Simulation summary

Q: What does rev-vdW-DF2//r2SCAN+rVV10 give for the reaction SiH3CH3(g) → SiH3* + CH3* (dissociative adsorption) at two neighbouring atoms of a step's edge (bare Si and bare Si) on stepped Si(001)-(2×1) with nonrebonded SB steps, H-terminated except at the reaction site (cell cross-section 4.73 nm² parallel to the surface) (remark: not checked against measurements; its electronic state is in doubt)?
A: The adsorption energy before reaction (negative if bound) is -0.28 eV.

Q: What does RPBE//r2SCAN+rVV10 give for the etch step (*O)3SiCl + H2O(g) → (*O)3Si(OH) + HCl(g) (H2O replacing Cl) on α-cristobalite SiO2(101) with an Cl coverage of 4.9 nm⁻² (simulation cell with a 1.63 nm² cross-section parallel to the surface) (remark: not checked against measurements)?
A: The adsorption energy before reaction (negative if bound) is 0.21 eV, the reaction energy from the separated reactants to the separated products is -0.16 eV, the ΔE from separated reactants to adsorbed products, prior to desorption is -0.09 eV and the desorption energy of the gaseous reaction product is -0.07 eV.

Q: What does r2SCAN+rVV10 give for the etch step (*Ge)(*Si)SiCl2 + HCl(g) → (*Si)SiCl3 + *GeH (HCl breaking the Si-Ge back bond; once the site has reacted with 1 Cl2) on Cl-terminated Si0.5Ge0.5(100)-(2×1) surface with one Cl per dimer atom (simulation cell with a 1.22 nm² cross-section parallel to the surface) (remark: not checked against measurements; includes the strain of a crowded layer; one random arrangement of the alloy)?
A: The adsorption energy before reaction (negative if bound) is -0.18 eV and the reaction energy ΔE = E(product) − E(separated reactants), most favorable site found is -0.69 eV.